Simulation summary

Rh5Zn4Si in P4/mmm, (110) surface, 4.2 Å film
functional: r²SCAN
calculated energy band gap: 0.00 eV

monoclinic Y4Si5Ge in C2/m, no. 12
functional: GGA-PBEsol
E_f: -0.78 eV atom⁻¹